PBEsol predicts that TiTa3C2P2 [P3m1] (on the lattice of TiV3C2P2) has a ρph(300 K) in the ab plane of 8.810 μΩ-cm, a 300 K lattice-scattering resistivity along c of 8.329 μΩ-cm, an electron-phonon coupling parameter of 0.229 and a 300 K electron mean free path of 17.20 nm.
PBEsol gives Mg3Cu2In [#123] (on the lattice of Mg3Pd2In) a ρph(300 K) in the ab plane of 5.604 μΩ-cm, a 300 K lattice-scattering resistivity along c of 7.849 μΩ-cm, an electron-phonon coupling parameter of 0.335 and a 300 K electron mean free path of 16.25 nm.
r2SCAN predicts that WTi3C4 [I4/mmm] has a ρph(300 K) in the ab plane of 26.53 μΩ-cm, a 300 K lattice-scattering resistivity along c of 35.18 μΩ-cm, an electron-phonon coupling parameter of 0.651 and a 300 K electron mean free path of 4.818 nm.
r2SCAN gives BaMgCu [#129] a ρph(300 K) in the ab plane of 24.08 μΩ-cm, an electron-phonon coupling parameter of 0.438 and a 300 K electron mean free path of 6.060 nm.